Computed values

[r2SCAN+rVV10] NdK2Br5 (space group Pnma): average volume per atom = 31 Å³ per atom
[r²SCAN] Al3Ag2Pr (space group P6/mmm), (20-21) face: surface energy γ = 1.2 J m-2
[r2SCAN+rVV10] ZnHg2TeSe2 (space group Cmc2_1): mass density = 7.30 g/cm³, energy relative to competing phases = 55 meV/atom, cohesive energy per atom = 2.19 eV atom⁻¹
[r²SCAN] ZrCoGe (space group Pnma): Fermi velocity (RMS average) = 2.18 10⁵ m/s, Drude plasma frequency for E ∥ a = 2.06 eV, Drude plasma frequency for E ∥ b = 2.54 eV, plasma energy along the c direction = 2.33 eV